First-principles data

Within r2SCAN+SOC, a C_N center (site 3 of 5) in InGa5N5Sb [P3m1] (1 out of 15) is found to have a substitution energy of 2.80 eV.
A Cl_S center in CoAsS [Pmn21] (1 out of 8) was studied in DFT-LDA (remark: doubtful: it includes the strain energy of another functional's geometry), where its substitution energy equals 0.96 eV.
Within r2SCAN+rVV10, a Cd_Au center in Ti2VAu [P4/mmm] (1 out of 8) is found to have a substitution energy of 1.15 eV.
Within r2SCAN+rVV10, Ni substituting for Pd in CaPdPtGe2 [I-4m2] (1 in 5) is found to have a substitution energy of 0.43 eV.
Within LAK, a S_P center (next to 4 Al) in ordered Ga0.5Al0.5P0.5Sb0.5 [P-4m2] (1 out of 8) (remark: doubtful: it includes the strain energy of another functional's geometry) is found to have a substitution energy of 0.51 eV.
A Ca_Mg center in ordered Mg0.5Zn0.5La2 [P4/mmm] (1 out of 4) was studied in DFT (PBEsol), where its substitution energy equals 0.55 eV.
A W_Cr center in CrPO5 [Cc] (1 out of 4) was studied in mBEEF (remark: doubtful: it includes the strain energy of another functional's geometry), where its substitution energy equals -2.65 eV.
Within r2SCAN+D3(BJ), an As_S center (next to 1 Mo and 2 Re) in NbMo2ReS8 [Pmm2] (1 out of 16) is found to have a substitution energy of 0.40 eV.
Within DFT (PBEsol), a Sn_Al center in CuAlSSe [I212121] (1 out of 8) is found to have a substitution energy of 2.27 eV.
An As_Pd center in Pd [Fm-3m] (1 out of 27) was studied in HSE06 hybrid DFT, where its substitution energy equals -1.87 eV.
An Au_Pt center (site 1 of 3) in Pt5Ni3Cu8 [C2/m] (1 out of 15) was studied in r2SCAN+SOC (remark: doubtful: it includes the strain energy of another functional's geometry), where its substitution energy equals 0.47 eV.
A Si_Ge center in Ti4AlGeC2 [P-6m2] (1 out of 4) was studied in DFT-LDA (remark: doubtful: it includes the strain energy of another functional's geometry), where its substitution energy equals 0.11 eV.
Ta substituting for Hf (15-fold site) in Hf3AlN [Cmcm] (1 in 18) was studied in r2SCAN meta-GGA, where its substitution energy equals 0.59 eV.
Within DFT (PBEsol), a Mo_Cr center (next to 8 Au and 4 Cr) in Cr3Au5 [Cmmm] (1 out of 12) (remark: not the ground state; doubtful) is found to have a substitution energy of -0.21 eV.
A Si_Ge center (next to 2 Ge and 8 Hf) in Hf4MoGe3 [C2/c] (1 out of 12) was studied in MACE-MPA-0 (machine-learned potential), where its substitution energy equals -0.23 eV.
Within WC, a Ge_Cd center in stannite Cu2CdSnS4 [I-42m] (1 out of 4) (remark: doubtful: it includes the strain energy of another functional's geometry) is found to have a substitution energy of 1.48 eV.
Within r2SCAN+rVV10, a Re_Mn center in Ruddlesden-Popper Sr3Mn2O7 (1 out of 8) (remark: not the ground state; doubtful: it includes the strain energy of another functional's geometry) is found to have a substitution energy of 0.30 eV.
A Hf_Ti center in TiVRu [I4mm] (1 out of 9) was studied in PET-OMAD-S (machine-learned potential), where its substitution energy equals 0.54 eV.
A Se_Te center (5-fold site) in beta-TeI (1 out of 12) was studied in HSE06+D3(BJ) (remark: doubtful: it includes the strain energy of another functional's geometry), where its substitution energy equals 0.14 eV.
Within HSE06 hybrid DFT, Zn substituting for Ge in HfTaGe [I4/mmm] (1 in 10) is found to have a substitution energy of 2.11 eV.
Cd substituting for Au in La3AuGa3Ge2 [P31m] (1 in 6) was studied in DFT (PBEsol), where its substitution energy equals 0.98 eV.
A Pd_Rh center in Ir5Rh [Amm2] (1 out of 6) was studied in DFT (PBEsol), where its substitution energy equals 0.44 eV.
A Nb_Ca center in CaF2 [Fm-3m] (1 out of 8) was studied in WC (remark: doubtful: it includes the strain energy of another functional's geometry), where its substitution energy equals 7.50 eV.
A Pb_Si center in SiO2 [I-42d] (1 out of 16) was studied in DFT-LDA (remark: doubtful: it includes the strain energy of another functional's geometry), where its substitution energy equals 7.70 eV.
Hf substituting for Nb in A15 Nb3Pt [Pm-3n] (1 in 24) was studied in DFT (PBEsol), where its substitution energy equals -0.38 eV.
A Re_Pd center in cubic PdSe2 (1 out of 8) was studied in DFT (PBEsol), where its substitution energy equals 0.24 eV.
Within r2SCAN+SOC, a C_N center (next to 4 Ti and 2 Zr) in HfZr2Ti3N6 [P2/m] (1 out of 12) (remark: doubtful: it includes the strain energy of another functional's geometry) is found to have a substitution energy of 1.36 eV.
Rb substituting for Ba in Ba3SrAs [R-3m] (1 in 21) was studied in HSE06 hybrid DFT (remark: doubtful: it includes the strain energy of another functional's geometry), where its substitution energy equals 0.92 eV.
An In_V center in B2 VRu [Pm-3m] (1 out of 16) was studied in HSE06 hybrid DFT, where its substitution energy equals -0.41 eV.
A Zn_Pd center (next to 10 Pd and 2 V) in VPd8 [I4/mmm] (1 out of 24) was studied in MACE-MPA-0 (machine-learned potential), where its substitution energy equals -1.13 eV.
A Si_Al center (site 6 of 6) in ordered AlAs0.875Sb0.125 [Pmm2] (1 out of 16) was studied in PET-OMat-S (machine-learned potential), where its substitution energy equals 1.21 eV.
A P_Se center in Zn7S4Se3 [R3] (1 out of 6) was studied in DFT (PBEsol), where its substitution energy equals 2.04 eV.